crystal; symmetry; system; theory; directionally averaged κL at room temperature from the r2SCAN phonon BTE with one element's mass altered [W/m·K]; largest principal value of the r2SCAN BTE lattice thermal conductivity tensor at room temperature with the mass of one element artificially altered [W/m·K]; lattice thermal conductivity along the least conductive direction at room temperature (BTE, r2SCAN, one element's atomic mass modified) [W/m·K]; lattice thermal conductivity anisotropy κ_max/κ_min at room temperature with one element's mass changed (BTE, r2SCAN); isotopically pure average lattice thermal conductivity at room temperature (r2SCAN, BTE, one element's mass changed) [W/m·K]; r²SCAN BTE mode-averaged phonon linewidth normalized by frequency at room temperature with mass substitution on one element [%]
sulvanite Cu₃NbS₄; P-43m; temperature: 300, mass of: Cu, mass: 16.0; Boltzmann equation in r2SCAN, with Cu's mass set to 16; 7.98; 7.98; 7.98; 1.00; 8.01; 2.55
Al2GeTe; I-42d; temperature: 300, mass of: Al, mass: 69.7; Boltzmann equation in r2SCAN+rVV10, with Al's mass set to 69.7; 13.86; 14.06; 13.45; 1.05; 14.23; 0.80
CdAlSbS; R3m; temperature: 300, mass of: S, mass: 79.0; Boltzmann equation in r2SCAN+rVV10, with S's mass set to 79; 7.87; 8.21; 7.20; 1.14; 8.00; 1.02
MgSn₂O₃; Pnma; temperature: 300, mass of: O, mass: 64.0; Boltzmann equation in r2SCAN, with O's mass set to 64; 2.84; 4.20; 2.06; 2.04; 2.86; 3.02